Computed values

We ran DFT-HSE06 on tetragonal CsGaAlTaO6 in I41/a and found that its cell volume per atom is 19.6 Å³/atom.

When TlVTeO6 in Ima2 is calculated with r2SCAN+U, the cell volume per atom is 14.1 Å³/atom.

When D0a TiCu3 is calculated with DFT-r2SCAN, the cell volume per atom is 12.6 Å³/atom.

We ran r2SCAN+U on orthorhombic Ba3Mn7O10 in Cmcm and found that its cell volume per atom is 14.1 Å³/atom.

We ran DFT-r2SCAN on Fe2CoPt in P4/mmm and found that its cell volume per atom is 12.7 Å³/atom.

We ran DFT-r2SCAN on InPF6 in R-3 and found that its cell volume per atom is 14.4 Å³/atom.

When monoclinic BaSnGeSbAs in Pm is calculated with DFT-HSE06, the cell volume per atom is 31.5 Å³/atom.

We ran DFT-r2SCAN on cubic TiV2W in Fm-3m and found that its cell volume per atom is 15.0 Å³/atom.

We ran DFT-r2SCAN on tetragonal HfTaAl6 in P4/mmm and found that its cell volume per atom is 16.3 Å³/atom.

When orthorhombic In3SbSe2 in Amm2 is calculated with r2SCAN+rVV10, the cell volume per atom is 34.6 Å³/atom.

We ran DFT-r2SCAN on tetragonal NaBaMgGaSe2S2 in P-4 and found that its cell volume per atom is 25.9 Å³/atom.

We ran r2SCAN+U on tetragonal MoBO4 in I41/amd and found that its cell volume per atom is 8.9 Å³/atom.